First-principles data

DFT-PBE run on Mg2CdZnS4 [Pm], on the lattice of Mg2CdZnSe4 finished: static dielectric constant ε_0 = 11
DFT-r2SCAN run on AlGaMgSe4 [I-4, No. 82], at 1 GPa finished: static dielectric constant ε_0 = 8
DFT-PBEsol run on CaF2 [Fm-3m] finished: static dielectric constant ε_0 = 8 [measured: static permittivity = 6.92 (single crystal, at about 100 Hz)]
PBE+D3(BJ) run on 2H-SnS2 [P-3m1], +1.5% shear strain between [11-20] and [1-100] finished: static dielectric constant ε_0 = 15 [measured: unstrained SnS2 (P-3m1): static permittivity = 6.2 (along c, infrared reflectivity)]